crystal  system  method  remark  base-10 logarithm of the uptake rate on W(110) relative to Si₃N₄ at 150 °C  base-10 logarithm of the uptake rate on W(110) relative to Si₃N₄ at 250 °C  base-10 logarithm of the uptake rate on W(110) relative to Si₃N₄ at 350 °C
W(110) (bare) against a-Si₃N₄ terminated by NH₂ at 4.3 per nm² and NH at 4.3 per nm²  initial uptake of tetrakis(ethylmethylamido)hafnium after the inhibitor acetic acid (100 Pa; a full layer wherever it stays), precursor partial pressure 10 Pa  transition-state theory on r2SCAN+rVV10 (no better than guessing on published processes)  this method missed its lab check on sticking probabilities; first steps on ideal surfaces, not a film's selectivity; one patch of a glass that a learned potential made; the slab has a lower form; this approach missed its lab check on selectivity; uptake on Si3N4 may be too low; uptake on W(110) is rough  -22.7  -18.4  -15.5